AuPdCa (C2/m, #12), neutral Au_Ca, simulation box of 36 atoms / PBEsol / DOS near E_F (about ±0.4 eV) 0.360 states/eV per atom
PtHoSi (Pnma, #62) / TASK / DOS near E_F (about ±0.4 eV) 0.812 states/eV per atom / near-E_F spin polarization -57.25 % / maximum site-projected spin moment 3.799 μB
ZrHf₂Mg₂ (I4/mmm, #139), neutral Vac_Mg, simulation box of 25 atoms / PBEsol / DOS near E_F (about ±0.4 eV) 0.787 states/eV per atom
NbTa₄VC₆ (P3m1, #156), Ti_V, site fraction 1/4 / r2SCAN+rVV10 / DOS near E_F (about ±0.4 eV) 0.326 states/eV per atom
Co4Al5Si (P-1) / HSE12s / DOS near E_F (about ±0.4 eV) 0.373 states/eV per atom
AgTa₂ (P1̄, #2) / PBEsol (remark: doubtful: it relaxed to a cell whose proportions differ from the given one's by over 8%) / DOS near E_F (about ±0.4 eV) 0.805 states/eV per atom
ZrYN₂ (P4/mmm, #123), Ti_Y, site fraction 1/8 / PBEsol / DOS near E_F (about ±0.4 eV) 0.266 states/eV per atom
AuLa₄Br₅ (C2/m, #12) / PBEsol (remark: doubtful: it relaxed to a cell whose proportions differ from the given one's by over 8%) / DOS near E_F (about ±0.4 eV) 0.638 states/eV per atom
InAgNi₄ (F4̄3m, #216), Fe_Ni, site fraction 1/16 / PBEsol / DOS near E_F (about ±0.4 eV) 1.009 states/eV per atom / near-E_F spin polarization -4.75 % / total spin magnetic moment of the cell 3.305 μB / maximum site-projected spin moment 2.572 μB
TiZrHf₄N₆ (P1̄, #2) / r²SCAN / DOS near E_F (about ±0.4 eV) 0.329 states/eV per atom
Ca2Zn3 (P4/mbm) / WC / DOS near E_F (about ±0.4 eV) 0.717 states/eV per atom
Mn₂CrSi (P4/mmm, #123), neutral Cr_Mn, simulation box of 32 atoms / optB86b-vdW / DOS near E_F (about ±0.4 eV) 0.796 states/eV per atom